DFT results

As14Be2Te19 in P1, far pair by r2SCAN+D3(BJ) => minimum Be–Be separation 6.389 Å